Relaxed structures from a DFT study of the aqueous cleavage of the W-O bond of WO2(OH)-OWO2OH (a cluster model of WO3) by H3PO4; 6 further explicit waters

They can include metastable forms and fragments. Learned potentials proposed many of the starting structures.

The reactants' complex (17 H, 17 O, 1 P and 2 W atoms, singlet), relaxed in B3LYP-D4 in a continuum of water:
37
pbc="F F F"
O 1.889 3.557 1.285
W 0.595 3.144 0.155
O 1.261 2.168 -1.198
O -0.07 4.622 -0.507
O -0.735 2.185 1.053
W -2.438 1.241 0.743
O -2.718 1.919 -0.84
O -3.428 2.105 1.865
O -3.498 -0.334 0.58
O 1.238 -1.856 -0.564
P 2.231 -0.938 0.072
O 1.642 -0.294 1.361
O 2.771 0.174 -0.873
O 3.518 -1.704 0.584
O 2.912 1.45 2.604
O -1.08 -0.263 1.474
O -0.787 1.14 -2.702
O -2.633 -2.285 -1.108
O -0.553 -1.326 -2.367
O -0.896 -2.832 0.844
H -3.212 -2.94 -1.528
H -3.26 -1.046 -0.068
H 3.993 -2.23 -0.084
H -1.189 -1.243 1.311
H 2.152 0.994 -1.026
H 2.626 2.289 2.153
H 2.219 0.428 1.882
H 0.178 -1.489 -1.683
H -0.107 -0.095 1.48
H 0.002 1.541 -2.261
H -1.54 1.431 -2.139
H -2.12 -2.755 -0.405
H -0.031 -2.658 0.401
H 3.87 1.384 2.462
H -0.659 -0.281 -2.503
H -0.741 -3.517 1.511
H -1.407 -1.688 -1.962

The products' complex (17 H, 17 O, 1 P and 2 W atoms, singlet), relaxed in B3LYP-D4 in a continuum of water:
37
pbc="F F F"
O -4.661 0.027 -2.136
W -2.978 -0.226 -1.73
O -2.339 -1.679 -2.749
O -2.067 1.273 -2.114
O -2.848 -0.562 -0.004
W 0.375 -2.405 -0.145
O 1.95 -3.098 -0.05
O -0.307 -3.044 -1.619
O -0.831 -3.357 0.988
O 0.486 -0.568 -0.768
P 1.274 0.675 -1.283
O 2.595 0.193 -1.954
O 1.514 1.645 -0.16
O 0.459 1.269 -2.468
O 4.056 -1.088 -0.286
O 0.646 -1.355 1.803
O -1.475 0.236 2.103
O -0.448 2.456 1.274
O 2.803 0.228 1.8
O -2.047 3.411 -0.454
H 0.351 2.146 0.713
H -0.684 -3.285 1.946
H -0.561 1.291 -2.334
H 1.462 -0.781 1.862
H -1.591 -2.224 -2.384
H 3.578 -1.938 -0.251
H 3.237 -0.306 -1.316
H 3.793 -0.641 0.553
H -0.129 -0.768 2.027
H -2.023 0.239 2.903
H -2.056 -0.076 1.351
H -1.126 2.87 0.608
H -2.139 2.661 -1.097
H -0.876 1.613 1.654
H 3.121 0.661 2.607
H -2.94 3.577 -0.115
H 2.427 0.933 1.223

An intermediate (17 H, 17 O, 1 P and 2 W atoms, singlet), relaxed in B3LYP-D4 in a continuum of water:
37
pbc="F F F"
O 0.387 3.971 1.166
W -0.978 3.383 0.215
O -0.379 2.881 -1.392
O -2.141 4.676 0.019
O -1.779 1.914 1.097
W -1.551 0.016 1.292
O -2.428 -0.51 -0.115
O -2.67 -0.283 2.584
O -0.703 -1.904 1.7
O 0.261 0.177 0.34
P 1.631 0.149 -0.33
O 2.75 0.246 0.772
O 1.765 1.44 -1.216
O 1.883 -1.083 -1.156
O 1.957 2.151 2.405
O -0.11 0.546 2.994
O -1.539 0.585 -2.527
O 0.534 -3.189 -0.163
O 0.154 -1.203 -3.125
O -1.026 -3.367 -2.413
H -0.214 -2.426 0.971
H -1.278 -2.523 2.18
H 1.146 -2.498 -0.53
H 0.666 1.148 2.831
H 0.934 2.014 -1.312
H 1.483 2.891 1.944
H 2.575 0.991 1.425
H 0.884 -1.154 -2.423
H -0.537 0.848 3.81
H -1.132 1.425 -2.214
H -1.941 0.199 -1.716
H 1.096 -3.908 0.167
H -0.512 -3.496 -1.579
H 2.506 2.551 3.097
H -0.515 -0.431 -2.906
H -0.837 -4.144 -2.962
H -0.342 -2.082 -2.931

An intermediate (17 H, 17 O, 1 P and 2 W atoms, singlet), relaxed in B3LYP-D4 in a continuum of water:
37
pbc="F F F"
O 2.541 -1.096 -0.389
W 1.445 -0.663 -1.692
O 0.563 -2.13 -2.018
O 2.631 -0.792 -3.216
O 0.161 0.269 -0.614
W -1.206 0.837 0.57
O -1.621 2.355 -0.112
O -2.488 -0.215 -0.386
O -2.256 0.963 2.15
O 0.316 1.449 1.77
P 1.847 1.539 1.841
O 2.07 2.136 3.294
O 2.483 2.356 0.767
O 2.454 0.089 1.941
O 0.264 0.508 -3.255
O -0.606 -1.212 1.544
O -1.596 -2.764 -0.455
O -1.761 -0.964 4.023
O 2.416 1.425 -1.687
O -2.365 0.493 -3.056
H -2.476 -1.529 4.357
H -2.175 0.34 2.913
H 2.528 -0.393 1.059
H -0.914 -1.972 0.998
H 2.445 1.826 -0.767
H 0.476 0.261 -4.168
H 2.992 2.365 3.505
H 1.942 2.059 -2.248
H -0.96 -1.34 2.452
H -0.856 -2.719 -1.104
H -2.015 -3.631 -0.557
H -1.218 -0.745 4.796
H -2.514 0.274 -2.107
H -0.74 0.524 -3.18
H -2.748 1.377 -3.174
H 3.284 -0.084 -3.337
H -2.344 -1.195 -0.456

The products' complex (17 H, 17 O, 1 P and 2 W atoms, singlet), relaxed in B3LYP-D4 in a continuum of water:
37
pbc="F F F"
O -2.109 2.705 1.524
W -0.583 2.117 2.396
O 0.847 2.262 1.391
O -0.373 3.134 3.791
O -0.772 0.372 2.959
W -1.057 -1.763 -0.187
O 0.198 -2.98 0.643
O -2.203 -1.895 1.1
O -1.658 -2.707 -1.507
O -1.633 0.038 -0.741
P -2.191 1.136 -1.681
O -2.741 2.286 -0.903
O -3.294 0.538 -2.604
O -1.023 1.539 -2.658
O -2.704 -1.622 -3.851
O 0.787 -0.814 -0.647
O 0.981 -1.439 2.917
O 1.169 1.741 -1.241
O 2.9 0.376 2.083
O 3.146 -1.51 0.135
H 2.04 1.998 -1.579
H -2.276 -2.131 -3.128
H -0.154 1.719 -2.186
H 1.702 -1.147 -0.36
H -0.073 -0.403 2.926
H -2.013 -1.499 -4.522
H -2.342 2.517 0.541
H 0.978 -3.278 0.147
H 0.892 0.137 -0.929
H 1.765 -0.899 2.659
H 0.811 -2.044 2.163
H 1.099 2.078 -0.314
H 3.817 -1.319 -0.538
H -3.045 -0.301 -3.141
H 2.292 1.108 1.846
H 3.25 -0.81 0.824
H 3.568 0.759 2.672

The products' complex (17 H, 17 O, 1 P and 2 W atoms, singlet), relaxed in B3LYP-D4 in a continuum of water:
37
pbc="F F F"
O -1.921 -1.468 -0.982
W -3.052 -0.171 -0.702
O -3.578 -0.636 1.093
O -2.3 1.055 -2.057
O -4.491 -0.631 -1.559
W 2.21 -1.892 0.188
O 3.871 -1.388 0.013
O 2.107 -3.377 -0.693
O 2.373 -2.523 1.995
O 1.452 -0.754 -1.271
P 1.173 0.694 -1.757
O 2.43 1.178 -2.551
O 0.798 1.58 -0.599
O 0.077 0.643 -2.863
O -1.595 1.061 0.53
O 1.879 0.15 1.371
O -0.532 -0.232 2.686
O 4.672 0.857 -1.336
O 0.056 -1.998 0.745
O -4.16 1.818 -0.209
H 4.854 1.575 -0.709
H 1.662 -3.078 2.353
H -0.882 0.825 -2.543
H 2.721 0.505 1.699
H -4.349 -0.208 1.496
H -0.741 1.303 0.082
H 3.328 1.081 -2.066
H -1.338 0.643 1.387
H 1.5 0.843 0.762
H -0.776 -0.326 3.619
H 0.4 0.064 2.656
H -2.61 1.974 -2.086
H -5.108 1.738 -0.012
H 4.494 0.062 -0.779
H -0.617 -1.812 0.038
H -3.771 2.323 0.525
H -0.233 -1.476 1.536

The reactants' complex (17 H, 17 O, 1 P and 2 W atoms, singlet), relaxed in B3LYP-D4 in a continuum of water:
37
pbc="F F F"
O -1.943 0.175 -1.707
W -0.335 -0.458 -1.981
O -0.104 -0.864 -3.651
O -0.587 -2.155 -1.16
O 1.259 -0.132 -0.967
W 1.848 0.257 0.814
O 1.953 -1.448 1.28
O 3.48 0.799 0.721
O 1.159 0.891 2.469
O -1.258 -0.43 2.315
P -1.473 -1.992 2.402
O -2.023 -2.457 1.003
O -0.024 -2.563 2.614
O -2.379 -2.442 3.479
O 0.17 1.672 -2.438
O -2.716 1.015 0.773
O 0.907 2.174 0.209
O -1.122 3.113 1.575
O 2.537 1.974 -3.47
O 1.596 -3.465 -0.585
H 0.229 -2.739 -1.013
H 0.272 0.513 2.674
H -1.895 0.102 1.721
H -1.451 -2.293 0.189
H 0.718 -2.148 2.075
H -1.815 2.469 1.296
H -0.489 2.158 -2.961
H -3.679 0.951 0.873
H -2.509 0.743 -0.156
H 0.613 2.222 -0.726
H 0.163 2.561 0.769
H -1.421 3.974 1.246
H 1.076 1.8 -2.877
H 2.763 1.229 -4.05
H 3.186 1.93 -2.748
H 1.435 -4.304 -0.126
H 1.862 -2.832 0.12

The reactants' complex (17 H, 17 O, 1 P and 2 W atoms, singlet), relaxed in B3LYP-D4 in a continuum of water:
37
pbc="F F F"
O 2.037 -1.351 -0.259
W 0.754 -1.104 -1.436
O 0.227 -2.725 -1.817
O 1.789 -0.78 -3.019
O -0.649 -0.623 -0.218
W -2.498 -0.791 0.249
O -2.802 0.761 0.988
O -3.127 -0.619 -1.377
O -3.955 -1.73 1.111
O 0.481 -0.014 3.09
P 1.527 0.835 2.469
O 2.241 1.653 3.623
O 0.986 1.854 1.407
O 2.695 0.089 1.752
O -0.871 -0.271 -2.875
O -2.05 -3.021 -0.299
O -1.296 2.841 1.795
O -1.43 -1.547 2.128
O 1.007 1.165 -1.256
O 3.138 1.638 -2.871
H -0.685 -0.965 2.458
H -4.129 -2.655 0.88
H 2.442 -0.482 0.945
H -1.848 -3.578 0.47
H 1.037 1.469 -0.319
H -1.788 -0.392 -2.529
H 2.927 2.28 3.332
H 1.802 1.525 -1.715
H -1.265 -3.099 -0.894
H -1.457 3.597 1.208
H -1.92 2.132 1.496
H -2.021 -1.698 2.882
H 3.117 2.305 -3.576
H -0.854 -0.655 -3.766
H 4.049 1.642 -2.535
H 2.341 0.03 -3.107
H 0.049 2.282 1.586
